DFT results

DFT (r2SCAN) gives Ti4AuC2Bi (P-6m2) an electrons per atom (filled shells, Bi 6s) of 1.7, a band centre from the Fermi level (filled shells, Bi 6s) of -12.07 eV and an electrons per atom (filled shells, Bi 6p) of 3.5.

DFT (r2SCAN) gives BaAuAl (P2₁3, cubic) an elastic constant (C11) of 72.0 GPa, an elastic constant (C12) of 39.9 GPa and an elastic constant (C44) of 22.5 GPa.

DFT (r2SCAN) gives BiPdIrO₆ (P4₂nm, tetragonal) an energy of formation of -0.78 eV per atom.

DFT (r2SCAN) predicts that LaMg₂Pt₄Al (R3̄m, rhombohedral) has an absorption of a small sphere in water (400 to 700 nm) of 21 μm²/μm³ and an absorption of a small sphere in water (700 to 1350 nm) of 3.4 μm²/μm³.

r2SCAN shifted to the HSE06 gap + spin-orbit coupling gives K4US5 (I4) a refractive index at long wavelengths of 2.12, an electronic permittivity of 4.49, a refractive index at 589 nm of 2.42, a birefringence at long wavelengths of 0.081, a birefringence at 589 nm of 0.121 and an onset of direct absorption at 1 per μm of 2.16 eV.

r2SCAN+rVV10 predicts that K₄AgU₃S₈ (R3̄m, rhombohedral) has a plasma frequency of 1.28 eV, a rms Fermi velocity of 2.55 ×10⁵ m/s, a resistivity times mean free path of 78.9 ×10⁻¹⁶ Ω m², a lowest plasma frequency of 0.10 eV, a highest plasma frequency of 1.57 eV and a resistivity times mean free path along best axis of 52.7 ×10⁻¹⁶ Ω m².

DFT (r2SCAN) gives MgTaNbO₆ (P3̄1c, trigonal) a quadrupole coupling size (Ta) of 1105 MHz, a highest NQR line (Ta) of 237 MHz, a field gradient Vzz (Nb) of 5.34 ×10²¹ V/m², a field gradient's asymmetry (Nb) of 0.00, a quadrupole coupling size (Nb) of 41.3 MHz and a highest NQR line (Nb) of 6.89 MHz.

r2SCAN+rVV10 shifted to the HSE06 gap gives SrSbSe3 (P212121) a theoretical onset above band gap of 0.29 eV, an onset of direct absorption at 10 per μm of 1.60 eV, a direct absorption at 589 nm of 23 per μm and an efficiency of an ideal solar cell 0.5 μm thick by direct absorption of 23.6 %.

DFT (r2SCAN) predicts that Li₃Nd₂(BO₃)₃ (P2₁/c, monoclinic) has an electron mass (at 13° from [101]) of 2.8 m_e, an electron mass (at 16° from [10−1]) of 3.7 m_e and an electron mass (along b) of 5.7 m_e.

r2SCAN shifted to the HSE06 gap gives AgBSe₂ (C2/c, monoclinic) a refractive index at 589 nm (along b) of 3.10, a refractive index at 589 nm (at 19° from c) of 3.18 and a refractive index at 589 nm (at 51° from a) of 3.32.

DFT (r2SCAN) gives Sc₅Rh₃ (Cmmm, orthorhombic) a nearest neighbours (Sc–Rh) of 2.73 Å and a nearest neighbours (Sc–Sc) of 2.89 Å.

GW (G0W0 from r2SCAN) predicts that Sr₆YGa(BO₃)₆ (R3̄, rhombohedral) has a theoretical band gap of 7.65 eV.